{"compound": "interstitial F in amorphous Ga2O3", "system": "at a site where it rests at charge -1 as a fluoride ion, with F bonded to Ga at 1.92 Å, Ga at 2.12 Å, Fermi level at the conduction band minimum, against ½F2", "method": "r²SCAN", "remark": "a learned potential made the glass; not checked against measurements; one site in one model", "charged-state formation energy (q = -1) [eV]": -3.70}
{"compound": "gas-phase reaction GaMe2(NHEt) → GaHMe2 + HN=CHMe", "method": "transition-state theory on ωB97M(2)//PBE0-D3(BJ)", "remark": "not checked against measurements", "log10 of the HPL rate constant k∞ in s⁻¹ at 200 °C": -4.4, "log10 of the HPL rate constant k∞ in s⁻¹ at 300 °C": -1.3, "log10 of the HPL rate constant k∞ in s⁻¹ at 400 °C": 0.8}
{"compound": "pristine Cu(111)", "system": "surface Cu atom (bonded to 9 Cu, and to Si of the adsorbate; level with the adsorbate-free surface's top heavy atom; Cu-Cu 2.49 to 2.60 Å, Cu-adsorbate Si 2.27 Å) beside reacted SiH3Cl (split into ClH2Si (on Cu) and H (on Cu)), θ = 1.14 nm⁻²", "method": "PBEsol ΔSCF on r²SCAN+rVV10 geometries", "remark": "its lab check passed, but had no case like this; other products may be lower", "EB(Cu 2p3/2) (EF = 0, calibrated to one experimental line) [eV]": 933.12, "copper 2p3/2 core-electron binding energy shift (ΔCEBE) from the same level in the substrate [eV]": 0.31}
{"compound": "NiAl(110)/SiO2(0001) coincidence interface (α-quartz, O-terminated), Al on Ni site", "system": "substituting on the most open Ni site, one antisite atom per 1.74 nm², matched at 15:8 surface cells, rotated by 30°, SiO2 strained by 2.9% and 0.8%", "method": "r²SCAN", "remark": "not checked against measurements; an idealized interface, with no sites tried inside the SiO2; the partner has distorted", "solute segregation energy, referenced to a substitutional site in bulk NiAl (negative values favour segregation) [eV]": -1.36}
{"compound": "dissociative electron capture by gaseous FeCl(CO) to give Fe(CO) + Cl⁻", "method": "r²SCAN-D4//ωB97X-D3(BJ)", "remark": "not checked against measurements; a ground state's spin is unsure", "thermochemical threshold at 0 K [eV]": 1.29}
{"compound": "isolated neutral Cs–Re atom pair", "system": "lowest-lying electronic state obtained", "method": "scalar-relativistic r²SCAN", "relative energy E_rel of the second-lowest vs. the lowest electronic configuration found at 0.4 Å [eV]": 0.15, "relative energy E_rel of the second-lowest vs. the lowest electronic configuration found at 0.6 Å [eV]": 0.02, "relative energy E_rel of the second-lowest vs. the lowest electronic configuration found at 0.7 Å [eV]": 0.31, "relative energy E_rel of the second-lowest vs. the lowest electronic configuration found at 1.2 Å [eV]": 0.24, "relative energy E_rel of the second-lowest vs. the lowest electronic configuration found at 1.3 Å [eV]": 0.94, "relative energy E_rel of the second-lowest vs. the lowest electronic configuration found at 1.4 Å [eV]": 0.55}
{"compound": "TiCpCl adsorbed on Si-terminated C49-TiSi2(021) (axes a < c < b)", "method": "r²SCAN+rVV10//rev-vdW-DF2", "remark": "the same calculation in rev-vdW-DF2 missed its lab check; the surface itself rearranges", "formation energy relative to Ti(s), CH4(g), HCl(g) and H2(g) [eV]": 2.01}
{"compound": "amorphous mixed oxide of indium, gallium and zinc in the atomic proportions 1:1:2", "system": "O atom (bonded to 1 In and 2 Ga; 3.17 Å from the defect) at interstitial H (charge +1; as a hydroxyl; nearest metals In at 2.5 Å, Zn at 2.5 Å, In at 2.7 Å, In at 2.7 Å and Zn at 2.7 Å)", "method": "HSE06 on r²SCAN geometries", "remark": "such values missed their lab check; a learned potential made the glass", "NQCC C_Q for ¹⁷O [MHz]": 5.75}
{"compound": "a-SiO2 slab with 4.1 surface OH per nm²", "system": "(cyclopentadienyl)tris(dimethylamido)hafnium adsorbed on a full inhibitor layer of HCOOH (bound by HCOOH + OH* → CHO2* + H2O; 4.1 per nm²), less one molecule per cell,, A = 1.45 nm², P = 10 Pa", "method": "transition-state theory on HSE06-D3(BJ)//r²SCAN+rVV10", "remark": "not checked against measurements; one patch of a glass that a learned potential made; the slab has a lower form; with estimated vibrations", "log10 of the equilibrium fractional coverage by the intact molecule at 250 °C, ignoring reactions": -6.2}
{"compound": "otherwise hydrogen-terminated Si(110) surface", "system": "reaction SiH2Cl2(g) → SiHCl2* + H* (dissociative adsorption) at two bonded surface atoms (bare Ge and bare Ge), periodic surface cell, 1.25 nm²", "method": "transition-state theory on rev-vdW-DF2//r²SCAN+rVV10", "remark": "r2SCAN+rVV10 missed its lab check on barriers", "log rate (base 10, s⁻¹ per free site) with the gas at 1 Torr as the initial state, at 400 °C": -2.2, "log rate (base 10, s⁻¹ per free site) with the gas at 1 Torr as the initial state, at 600 °C": -1.4, "log rate (base 10, s⁻¹ per free site) with the gas at 1 Torr as the initial state, at 800 °C": -0.9, "log rate (base 10, s⁻¹ per free site) with the gas at 1 Torr as the initial state, at 1000 °C": -0.5, "log10 of the rate constant in s⁻¹ from the adsorbed state at 400 °C": 6.1, "log10 of the rate constant in s⁻¹ from the adsorbed state at 600 °C": 7.3}
{"compound": "intralayer Mo interstitial in free-standing monolayer 2H-MoS2", "method": "HSE06", "remark": "the same atoms are lower as another defect; not checked against measurements", "neutral defect formation energy referenced to bcc Mo [eV]": 4.43, "E^f(q = 0) at the Mo-rich limit [eV]": 4.43, "E^f(q = 0) at the S-rich limit [eV]": 7.35}
{"compound": "amorphous HfO2 between Ti3AlC(001) electrodes", "system": "Al atom (bonded to 7 Ti at 2.68 to 2.92 Å and 1 Hf at 2.75 Å; 3.8 Å from the defect's centre; 0.3 Å into the electrode from the electrode's outer plane) at Si on Hf's site (3.2 Å into the amorphous HfO2 from the electrode's outer plane) in a stack", "method": "PBEsol ΔSCF on r²SCAN geometries", "remark": "atoms' shifts narrowly missed their lab check; one small model of the interface; the stack's own moments are left out; the frozen core made Al's shifts 12% off in test molecules", "defect-induced shift in the Al 2p binding energy of the same atom [eV]": -0.09, "contribution of initial-state effects to the aluminum 2p XPS shift compared with the same atom without the defect [eV]": 0.04, "Al 2p chemical shift due to final-state effects, relative to the same atom in the defect-free system [eV]": -0.13}
{"compound": "ZnSe", "space_group": "F-43m", "system": "In on Zn's site at the intrinsic stacking fault on (111), charge +1", "method": "r²SCAN", "net atomic charge of In from Bader analysis, site nearest the fault plane [e]": 1.17, "dNN(In), site closest to fault plane [Å]": 2.591, "Bader charge of In far from the fault [e]": 1.16, "distance between In and its closest neighboring atom, far from the fault [Å]": 2.589}
{"compound": "amorphous mixed oxide of indium, gallium and zinc in the atomic proportions 3:1:2", "system": "O atom (bonded to 2 In and 1 Ga at 1.82 to 2.08 Å), melt-quench model no. 2, without defects", "method": "LAK on r²SCAN geometries", "remark": "such values missed their lab check; a learned potential made the glass", "NQCC C_Q for ¹⁷O [MHz]": 5.27}
{"compound": "Ir substituted at the Zr position in non-crystalline Zr41Si11N48", "system": "arithmetic mean over sites", "method": "r²SCAN", "remark": "not checked against measurements; a learned potential made the glass; some hops don't start from their lowest state; other atoms move most in some hops; some hops differ from the host atom's; only 2 sites gave a value; sites were chosen for an easy hop of the host's atom", "ΔEa vs Zr self-diffusion, vacancy hop (barrier difference − binding) [eV]": -1.35}
{"compound": "interstitial O near the interface of amorphous HfO2 on amorphous InGaZn4O7", "system": "2.8 Å into the amorphous InGaZn4O7 from interface 1, bonded to 1 In + 1 O + 1 Zn at charge +1, bonded to 1 Ga + 3 Zn at charge -2, Fermi level at the VBM of amorphous InGaZn4O7, against O2 molecules", "method": "HISS", "remark": "one site in one model; not checked against measurements", "ΔHf (q = +1) [eV]": -0.52, "ΔHf (q = 0) [eV]": 0.77}
{"compound": "t-phase HfO2 (P42/nmc) with 6.25% Ca (cation-site basis) and 3.12% compensating O vacancies (O-site basis)", "system": "fully relaxed, single Hf30Ca2O62 SQS", "method": "r²SCAN", "remark": "not checked against measurements; the tetragonal cell is distorted, and is tetragonal only on average", "smallest of the three pseudocubic lattice parameters [Å]": 5.102, "intermediate axis length of the pseudocubic unit cell [Å]": 5.103, "longest pseudocubic lattice constant [Å]": 5.147}
{"compound": "amorphous In-Ga-Zn oxide (In:Ga:Zn = 2:3:1)", "system": "O atom (of a hydroxyl; neighbours Zn at 1.96 Å (which has 4 O), In at 2.20 Å (4 O), In at 2.23 Å (6 O); H at 0.992 Å; 0.99 Å from the defect) at interstitial H (charge -1; as a hydroxyl; nearest metals Zn at 2.5 Å, Ga at 2.6 Å, In at 2.8 Å, In at 2.9 Å and In at 3.0 Å)", "method": "HSE06 ΔSCF on r²SCAN geometries", "remark": "a learned potential made the glass; metals trap two of the electrons, and in HSE06 such forms are almost never as stable as charge +1; includes a lasting rearrangement of the glass; without the cell's charged background, about 0.2 eV higher per unit of positive charge", "ΔEB(O 1s) with respect to the pristine-film O average [eV]": 0.30}
{"compound": "β-Si3N4(0001) with surface densities of 6.0 nm⁻² for NH2 and 6.0 nm⁻² for NH", "system": "band of the bend of NH bonded to two Si (2 modes per cell) at the reacting site before the step Mo(CO)6 → Mo(CO)5* + CO, supercell cross-section 1.5 nm²", "method": "rev-vdW-DF2", "remark": "such values missed their lab check in r2SCAN+rVV10", "harmonic band position averaged over modes with intensities as weights [cm^-1]": 1187}
{"compound": "H2 adsorbed on Ir(111) precovered with 5.8 CO per nm²", "system": "1.03 nm² cell", "method": "RPBE//rev-vdW-DF2", "remark": "the same calculation in rev-vdW-DF2 missed its lab check on clean surfaces", "adsorption energy ΔE_ads (exothermic negative) [eV]": 0.05, "ΔΔE_ads vs. clean surface (positive = weaker binding) [eV]": 0.03}
{"compound": "rutile cell of 8 TiO2 formula units with 2 Ti replaced with Al and 1 O atom removed", "system": "coherent epitaxial (101) film on MoO2, most stable of the arrangements tested, P1 structure, in the ideal rutile frame", "method": "GGA-PBEsol", "remark": "not checked against measurements; the cell is polar, so this may be a frozen ferroelectric's response; undoped rutile TiO2 comes out much too soft; includes local shifts around the defects", "formal-charge ionic polarization [μC/cm2]": 21.5}
{"compound": "amorphous InGaZnO4 (cooled at 3 K/ps)", "system": "Zn atom (bonded to 4 O; 3.52 Å from the defect) at an O vacancy holding two H (charge 0; as two H on metals; the missing O was bonded to 2 In and 1 Zn; nearest metals In at 2.0 Å, In at 2.1 Å, Zn at 2.2 Å, Ga at 2.9 Å and Zn at 3.3 Å)", "method": "HSE06 on r²SCAN geometries", "remark": "such values missed their lab check; a learned potential made the glass", "⁶⁷Zn NQCC (C_Q) [MHz]": -24.1}
{"compound": "isolated neutral Ne–Pd atom pair", "system": "most stable electronic state found within the spin-unrestricted approach", "method": "scalar-relativistic Hartree-Fock", "remark": "unlike r2SCAN's", "number of unpaired electrons (nα − nβ) at r = 2.6 Å": 2}
{"compound": "gaseous Mn(CO)3", "system": "name: tricarbonylmanganese", "method": "ωB97X-D3(BJ)", "Mn partial atomic charge (Hirshfeld) [e]": 0.12, "lowest CO ligand charge (Hirshfeld) [e]": -0.06, "most positive carbonyl ligand charge (Hirshfeld) [e]": 0.01, "Hirshfeld Nα − Nβ for the Mn atom": 2.95, "lowest CO ligand spin population (Hirshfeld)": -0.01, "highest Hirshfeld spin density on any one CO ligand": 0.03}
{"compound": "4-atom W cluster on CH3-covered Si(111) with full coverage of one CH3 on each top-layer Si atom", "system": "before reaction with the surface", "method": "rev-vdW-DF2", "remark": "the same calculation in r2SCAN+rVV10 missed its lab check; rests on an intact structure that is metastable against reacting with the surface", "energy of the heaped or upright form less the flat-lying form [eV]": -0.34}
{"compound": "gas-phase dissociative electron attachment e⁻ + GeMe3(NHtBu) → GeMe2(NHtBu) + CH3⁻", "method": "PBE0-D3(BJ)//ωB97X-D3(BJ)", "remark": "not checked against measurements", "thermochemical threshold at 0 K [eV]": 3.26}
{"compound": "reaction Al(N(CH3)2)I2* → AlI2* + N(CH3)2* on Al-terminated θ-CuAl2(001)", "method": "RPBE//rev-vdW-DF2", "Ea from the adsorbed reactant [eV]": 0.78, "apparent activation energy relative to the gas-phase reactant [eV]": -0.37}
{"compound": "the (21-32) twin boundary in WC-type WC", "method": "r²SCAN", "distance from the center of the largest interstitial hole to the nearest nucleus [Å]": 2.04}
{"compound": "aqueous-phase scission of the silicon–oxygen bond in Si(OH)F2-OSiH3 (a molecular model for SiO2) by the F⁻ ion", "system": "plus 3 explicit H2O, etchant conc. 1 M, proceeding associatively", "method": "ωB97M-V/SMD//B3LYP-D4", "remark": "this method missed its lab check", "Gibbs free energy barrier at 25 °C (largest rise from the reactants or any preceding minimum) [kJ mol⁻¹]": 69.1, "lg(k/s⁻¹) per bond from Eyring theory at 25 °C and c(etchant) = 1 mol/L": 0.7, "log10 of the bimolecular Eyring rate constant per bond (L mol⁻¹ s⁻¹, 25 °C, dilute limit)": 3.4}
{"compound": "ruthenium monoaluminide", "space_group": "Pm-3m, no. 221", "system": "V_Ru–Cl complex, Cl neighbouring 8 Al and 3 Ru, vacancy creation included, Cl from HCl precursor giving off H2, Ru removed to its elemental phase", "method": "r²SCAN+rVV10 on rescaled r²SCAN geometries", "remark": "not checked against measurements", "solution energy without ZPE correction [eV]": 3.72, "energy of solution corrected for zero-point vibrations using r2SCAN frequencies [eV]": 3.70}
{"compound": "isolated neutral S–V atom pair", "system": "most stable electronic state found within the spin-unrestricted approach", "method": "scalar-relativistic r²SCAN", "⟨S²⟩(R = 1.1 Å)": 8.76, "⟨S²⟩(R = 1.2 Å)": 3.76, "⟨S²⟩(R = 1.3 Å)": 3.77, "⟨S²⟩(R = 1.4 Å)": 3.77, "⟨S²⟩(R = 1.5 Å)": 3.78, "⟨S²⟩(R = 1.6 Å)": 3.79}
{"compound": "tantalum(III) nitride", "space_group": "P-6m2, no. 187", "system": "random distribution of Cl on the N sublattice, N-site fraction 24%, overall site fraction 11.8/100", "method": "GGA-PBEsol", "remark": "the lattice partly rebuilt itself on relaxing; a cell changed shape, which a film might not allow; not fully relaxed", "shortest Cl–Cl distance [Å]": 2.61, "d_min(Cl–N) [Å]": 2.73, "d_min(Cl–Ta) [Å]": 2.29, "shortest N–N distance [Å]": 2.73, "d_min(N–Ta) [Å]": 2.03, "shortest Ta–Ta distance [Å]": 2.50}